- W_n cluster (n = 2) on Si(100)-(2×1) precovered with one OH + H pair per dimer, all OH on a single side of the dimer row, lowest-energy motif found, surface reactions not excluded: GGA-PBEsol (remark: the same calculation in r2SCAN+rVV10 missed its lab check; may include a change of the surface itself; an atom lies within the surface; the lowest form lies wholly beneath the top layer; it reacts with the surface, and a lower structure may well be missing) cluster binding energy per atom vs. separated adatoms on the surface (positive = bound) 0.33 eV
- t-HfO2:Gd (P42/nmc) with 6.25% Gd on the cation sublattice and 1.56% charge-compensating V_O on the O sublattice, coherent with the (001) plane of the polar phase at +2% biaxial strain, in its own most stable orientation, one SQS supercell (Hf30Gd2O63): r2SCAN+rVV10 (remark: the tetragonal cell is distorted, and is tetragonal only on average) average bond length of Gd 2.359 Å
- 3R-MoS2 in R3m, Ag on Mo's site: DD-RSH-CAM Ag–S nearest-neighbour bond length for charge 0 2.50 Å, silver displacement from the lattice site in the 0 charge state 0.21 Å, Ag–S nearest-neighbour bond length for charge -1 2.47 Å, silver displacement from the lattice site in the -1 charge state 0.26 Å, Ag–S nearest-neighbour bond length for charge -2 2.55 Å, silver displacement from the lattice site in the -2 charge state 0.30 Å
- clean In0.5Ga0.5As(110) surface after uptake of 11.0 Cl atoms/nm², cell area 1.46 nm²: r2SCAN+rVV10 (remark: a rebuilt layer, which a real surface needn't reach; from a provisional projection; the alloy is an ordered stand-in) average ICOHP per intact Ga–As backbond prior to modification, for raised surface Ga coordinated to 2 added Cl -5.45 eV, average ICOHP of the intact Ga–As back bonds after modification for a lifted surface Ga atom bonded to 2 added Cl -4.70 eV
- (10-10) surface of GaN with one NH2 group bonded to each outermost gallium and one hydrogen atom to each outermost nitrogen, band of the wag of NH2 bonded to Ga (one mode per cell) at the reacting site after the step N-H* + SiMe3(NMe2) → N-SiMe3* + HNMe2, simulation cell of 1.0 nm²: GGA-PBEsol (remark: not checked against measurements; another conformer than in r2SCAN+rVV10; the product may have lower forms) per-cell infrared absorption intensity for light polarized normal to the surface 2.0 km/mol
- ferroelectric orthorhombic HfO2, C-C pair (C_O–C_O), charge state +2, 4-fold coordinated O site, C1 symmetry: HSE06 at r2SCAN's lattice C–C bond length at the defect 1.249 Å
- perovskite-phase BaTiO3 with Ca occupying 2 of the Ba sites and Zr occupying 2 of the Ti sites in 8 formula units, Cm structure, one quasi-random supercell, no external stress, pseudo-cubic axes a, b, c from shortest to longest: PBEsol on r2SCAN+rVV10 geometries (remark: not checked against measurements; its symmetry isn't settled) a-axis Born effective charge averaged over the Ca atoms 2.57 e, mean Born effective charge Z*bb of Ca 2.57 e, mean Ca Born charge Z* parallel to the c axis 2.54 e, a-axis Born effective charge averaged over the Ba atoms 2.73 e, mean Born effective charge Z*bb of Ba 2.73 e, mean Ba Born charge Z* parallel to the c axis 2.84 e
- lone Sb adatom on an octahedrally coordinated (1T) PtS2 monolayer: r2SCAN+rVV10 (remark: functionals disagree on its spin) nearest-neighbour distance to S at the saddle point for the most facile hop 2.83 Å, height above the topmost atom of the clean surface at the saddle point of the lowest-barrier hop 2.13 Å, Bader partial charge at the lowest-barrier hop's transition state 0.43 e, size of the adatom's Hirshfeld spin moment at the activated state of the easiest hop 1.70 μ_B